Computed values

According to r2SCAN, from the optical spectrum, CaTi3N4 in P63/mmc has a free-carrier plasma frequency ωp of 2.22 eV. At the r2SCAN+rVV10, from the optical spectrum level, Pd7Mg5Li17Ge7Te4 in R3m shows a free-carrier plasma frequency ωp of 3.35 eV.